Q: What does r2SCAN+U give for CoLa₂SrO₆ (P2/m)?
A: The max. atomic moment is 2.19 μ_B, the μ_0M_s is 0.00 T and the energy by which FM order is favored over the best competing order is -2 meV per magnetic atom.

Q: What does DFT (r2SCAN) give for CuMgOF2 (P1)?
A: The max. atomic moment is 0.61 μ_B, the μ_0M_s is 0.00 T and the energy by which FM order is favored over the best competing order is -73 meV per magnetic atom.

Q: What does DFT (r2SCAN) give for NaBaTaVO6 (P4/nmm)?
A: The max. atomic moment is 0.75 μ_B, the μ_0M_s is 0.00 T and the energy by which FM order is favored over the best competing order is -4 meV per magnetic atom.

Task: estimate the r2SCAN+U result for NiGeWO6 (Pbcn) (remark: the magnetic order is undecided).
Answer: max. atomic moment 1.68 μ_B, μ_0M_s 0.25 T and energy by which FM order is favored over the best competing order 0.0 meV per magnetic atom

Task: estimate the r2SCAN+U result for V₂RuO₅ (R3̄m).
Answer: max. atomic moment 1.47 μ_B, μ_0M_s 0.00 T, unsigned degree of spin polarisation at E_F 0.00 % and energy by which FM order is favored over the best competing order -9 meV per magnetic atom

Task: estimate the DFT (r2SCAN) result for Zn₅La₄P (P3̄m1) (remark: the magnetic order is undecided).
Answer: max. atomic moment 0.17 μ_B, μ_0M_s 0.08 T and unsigned degree of spin polarisation at E_F 11 %

Task: estimate the r2SCAN+U+rVV10 result for NbCrO₅ (C2).
Answer: max. atomic moment 2.43 μ_B, μ_0M_s 0.00 T and energy by which FM order is favored over the best competing order -1 meV per magnetic atom

Task: estimate the DFT (r2SCAN) result for CdCuPd₄Ni₄ (P4/mmm) (remark: the magnetic order is undecided).
Answer: max. atomic moment 0.90 μ_B, μ_0M_s 0.33 T, unsigned degree of spin polarisation at E_F 50 % and energy by which FM order is favored over the best competing order 0.7 meV per magnetic atom

Task: estimate the DFT (r2SCAN) result for CaVC (C2/m).
Answer: max. atomic moment 1.21 μ_B, μ_0M_s 0.00 T and unsigned degree of spin polarisation at E_F 0.00 %

Q: What does r2SCAN+U+rVV10 give for SnNi₃O₅ (Pc)?
A: The max. atomic moment is 1.67 μ_B, the μ_0M_s is 0.00 T and the energy by which FM order is favored over the best competing order is -94 meV per magnetic atom.

Q: What does DFT (r2SCAN) give for RuSr₂O₅ (Cmce)?
A: The max. atomic moment is 0.95 μ_B, the μ_0M_s is 0.00 T, the unsigned degree of spin polarisation at E_F is 0.00 % and the energy by which FM order is favored over the best competing order is -25 meV per magnetic atom.

Q: What does DFT (r2SCAN) give for RuFeSr₂O₆ (Fm3̄m)?
A: The max. atomic moment is 3.77 μ_B, the μ_0M_s is 0.00 T and the energy by which FM order is favored over the best competing order is -92 meV per magnetic atom.